Computed values

Q: What does PBEsol give for AgAuGa2Se4 (Aem2)?
A: The E − E(I-4 ordering) is 36.24 meV/atom.

Task: estimate the PBEsol result for CsRb2ReO4 (I-42m).
Answer: E − E(I-4 ordering) -5.394 meV/atom